Simulation summary

Formula, System, Theory, Remark, Result
gaseous Rh(CH3S)F5, -, ωB97M-V//ωB97X-D3(BJ), "spin-contaminated; a ground state's spin is unsure; a species has a lower, rearranged form", spin multiplicity of the ground state 2
gaseous Ir(PF3)4, -, ωB97M-V//ωB97X-D3(BJ), -, spin multiplicity of the ground state 2
gaseous Fe(OAc)3⁻, anion of: tris(acetato)iron, ωB97M-V//ωB97X-D3(BJ), -, ground-state spin multiplicity (2S + 1) 5
gaseous VCl3(OSiMe3)⁺, cation of: trichloro(trimethylsiloxo)vanadium, ωB97M-V//ωB97X-D3(BJ), -, ground-state spin multiplicity (2S + 1) 1
gaseous VH(OEt)3⁻, anion of: triethoxohydridovanadium, ωB97M-V//ωB97X-D3(BJ), -, ground-state spin multiplicity (2S + 1) 3
gaseous IrO(hfac)(CO)2, hfac: hexafluoroacetylacetonate, ωB97M-V//ωB97X-D3(BJ), -, spin multiplicity of the ground state 1